DFT results

Calculations on the O-S pair (OC–SC) in 4H-silicon carbide (4H polytype, +2 charge state, C site with 4 Si neighbors at 1.89 Å) with r2SCAN yield a Bader charge of C (one atom 3.5 Å from the defect's centre) of -2.71 e, a Bader charge of Si (one atom 3.5 Å from the defect's centre, the lower in value of 2 sorts there) of 2.17 e, a Bader charge of Si (one atom 3.5 Å from the defect's centre, the higher in value of 2 sorts there) of 2.71 e and a Bader charge of C (mean over 2 atoms 4.0 Å from the defect's centre) of -2.74 e.
With r2SCAN on r2SCAN+rVV10 geometries, we obtain for a C atom (in a molecule with no bond to the surface; bonded to 2 H and 2 C; one of 2 alike) of intact adsorbed 3-hexyne on a-HfO2 (6.7 OH/nm²) (0.84 nm⁻² coverage) (remark: one small patch, and a learned potential made the glass) a Bader charge of C (ground state) of 0.14 e, a Bader charge of C (with the core hole, counting its charge) of -1.08 e, an adsorbate's gain of Bader electrons with the core hole (which overstates the charge transfer) of 0.10 and a range of the initial-state C 1s shifts over the like atoms (highest less lowest) of 0.21 eV.
Calculations on a C atom (bonded to H, 2 C and Zr; one of 5 alike) of intact adsorbed ZrCp(NMe2)3 on dried a-SiO2 with strained, exposed Si atoms and 1.4 free OH groups per nm² (0.69 nm⁻² coverage) with r2SCAN on r2SCAN+rVV10 geometries (remark: one small patch, and a learned potential made the glass; the surface is metastable, as it has a lower form; partly dissociated, with a bond stretched by over 18%; at best metastable, as a reacted form is lower) yield a Bader charge of C (ground state) of -0.26 e, a Bader charge of C (with the core hole, counting its charge) of -1.28 e, an adsorbate's gain of Bader electrons with the core hole (which overstates the charge transfer) of 0.13 and a range of the initial-state C 1s shifts over the like atoms (highest less lowest) of 0.14 eV.
Calculations on the C-Ca pair (CAl–CaAl) in sapphire (alumina) (charge 0, atom: C with 3 O at 1.25 to 1.33 Å and 1 Ca at 2.99 Å, part of the defect) with r2SCAN yield a Bader charge of C (ground state) of 2.33 e.
With r2SCAN on r2SCAN+rVV10 geometries, we obtain for a C atom (in C4O4W; bonded to O and W, and to Cu of the surface; one of 2 alike) of the adsorbed product of the step W(CO)5* → W(CO)4* + CO* (earlier: W(CO)6 dissociates at its bond to CO) on pristine copper (111) substrate (1.14 nm⁻² coverage) (remark: the product may have lower forms) a Bader charge of C (ground state) of 0.75 e, a Bader charge of C (with the core hole, counting its charge) of 0.10 e and an adsorbate's gain of Bader electrons with the core hole (which overstates the charge transfer) of 0.92.
Calculations on a C atom (in a molecule with no bond to the surface; bonded to 2 H, N and C; one of 3 alike) of intact adsorbed NEt3 on Si(100)-(2×1):H,OH with one of each on every dimer and all OH along the same edge of the row (0.85 nm⁻² coverage) with r2SCAN on r2SCAN+rVV10 geometries (remark: the surface is metastable, as it has a lower form) yield a Bader charge of C (ground state) of 0.38 e, a Bader charge of C (with the core hole, counting its charge) of -0.75 e, an adsorbate's gain of Bader electrons with the core hole (which overstates the charge transfer) of 0.08 and a range of the initial-state C 1s shifts over the like atoms (highest less lowest) of 0.29 eV.